Calculated properties

r²SCAN + transition-state theory with r²SCAN vibrations gives IrSi (space group Pnma) (0.2 at% Ir above stoichiometry) (remark: this method missed its lab check on diffusion in compounds; the perfect crystal would probably distort at 0 K; a lower path may exist; the crystal distorts easily, so it may depend on the cell; may not be converged with the cell's size) an E_a(Ir, ∥ c, 300 °C) for net transport, non-tracer of 2.08 eV, a log₁₀ of the c-axis Ir diffusivity for net mass transport (not the tracer diffusivity) in cm²/s at 100 °C of -33.9, a log₁₀ of the c-axis Ir diffusivity for net mass transport (not the tracer diffusivity) in cm²/s at 300 °C of -24.1, a log₁₀ of the c-axis Ir diffusivity for net mass transport (not the tracer diffusivity) in cm²/s at 400 °C of -21.4, an Arrhenius pre-exponential term for net Ir transport diffusivity along [001], not tracer diffusivity of 1e-06 cm²/s and a ΔV* for Ir diffusion ∥ c (net transport, not tracer) of 0.75 atomic volumes.